Simulation summary

clean monoclinic HfO2(-111) surface, band of the umbrella of CH3 bonded to Si (3 modes per cell) at the reacting site after the step SiMe3Cl → SiMe3* + Cl*, 1.3 nm² cell | DFT (PBEsol) (remark: such values missed their lab check in r2SCAN+rVV10; the product may have lower forms) | ω_harm (intensity-weighted mean): 1205 cm⁻¹
conversion of surface-bound SiClN(C(CH3)(NCH(CH3)2))(CH(CH3)2) to surface-bound SiN(C(CH3)(NCH(CH3)2))(CH(CH3)2) plus one chlorine adatom on the cobalt/silicon-terminated (110) face of CoSi2 | harmonic transition-state theory on RPBE//rev-vdW-DF2 (remark: an earlier saddle may be higher; no saddle was found on the path) | base-10 logarithm of the forward reaction rate constant in s⁻¹ at 200 °C: 11.0 | base-10 logarithm of the forward reaction rate constant in s⁻¹ at 300 °C: 11.6 | base-10 logarithm of the forward reaction rate constant in s⁻¹ at 400 °C: 12.0 | log10 of the reverse rate constant in s⁻¹ at 300 °C, per site at unit coverages: 2.7